Compound	Space group	Case	Functional	Surface energy γ [J m-2]
SrCuC	C2/m	(20-3) surface	r2SCAN	0.76
CsCl-type YAu	-	(110) surface	PBE	0.96
cesium hafnium antimonide CsHf3Sb2	P4/mmm	(001) surface, alternate slab termination	r2SCAN+rVV10	0.79
antiperovskite Ni3InN	-	(100) surface, spin polarisation off	r2SCAN+rVV10	1.58
Ni-In-Ga compound Ni2In2Ga	P-3m1	(01-12) surface, spin polarisation off	r2SCAN	1.17
Ca-La-Ni compound CaLaNi4	F-43m	(111) surface, alternative slab cut, spin polarization off	r2SCAN+rVV10	1.41
Ni-Bi compound NiBi3	Pnma	(101) surface, spin polarisation off	r2SCAN+rVV10	0.32
barium digermanide	P6/mmm	(111) surface	r2SCAN+rVV10	0.57
Au-Pb-Sn compound AuPbSn	P63mc	(0001) surface	r2SCAN+rVV10	0.51
potassium niobium sulfide KNb2S4	Pmm2	(010) surface	r2SCAN	0.37
barium palladium germanide BaPd2Ge2	I4/mmm	(101) surface	r2SCAN	0.79
sodium hexafluorotantalate	R-3	(11-20) surface	r2SCAN+rVV10	0.30
HfPd	Cmcm	(010) surface	r2SCAN	1.72
actinium aluminum germanide AcAlGe	Imma	(100) surface	r2SCAN	0.98
calcium iridium gallium carbide Ca2IrGaC6	P-6m2	(0001) surface	r2SCAN	0.38
thallium(I) nitrite	Amm2	(111) surface	r2SCAN+rVV10	0.24
magnesium zinc iodide Mg2ZnI6	P-31m	(0001) surface	r2SCAN+rVV10	0.10
La3Al	Pm-3m	(211) surface	r2SCAN+rVV10	1.06
K2SiP2	Ibam	(100) surface	r2SCAN+rVV10	0.30
dysprosium cobalt silicide DyCoSi3	P-6m2	(10-10) surface, spin polarisation off	r2SCAN	1.53
Hf-Re compound HfRe	Pm-3m	(210) surface	PBE	2.73
Ba-Zn compound BaZn	Pm-3m	(111) surface	PBE	0.47
Y2O2Te	I4/mmm	(001) surface	r2SCAN+rVV10	0.89
NaNi2Si2	I4/mmm	(103) surface, no spin	r2SCAN	1.06